Simulation summary

| Compound | System | Functional | Remark | Log10 of the equilibrium fractional coverage by the intact molecule, ignoring reactions (250 °C) |
|---|---|---|---|---|
| pristine amorphous HfO<sub>2</sub> | (cyclopentadienyl)tris(dimethylamido)hafnium adsorbed, supercell area 1.19 nm², p<sub>gas</sub> = 10 Pa | transition-state theory on optB88-vdW//r²SCAN+rVV10 | not checked against measurements; crowded by its periodic images; one patch of a glass that a learned potential made | 0.0 |